amorphous In2O3, O atom (bonded to 4 In; 2.80 Å from the defect) at interstitial H (charge -1; as H on metal; nearest metals In at 2.0 Å, In at 2.1 Å, In at 2.4 Å, In at 2.8 Å and In at 3.3 Å)
functional: LAK on r2SCAN geometries
remark: such values missed their lab check; a learned potential made the glass; usually not the lowest form at this charge
nuclear quadrupole coupling constant C_Q of ¹⁷O: -2.74 MHz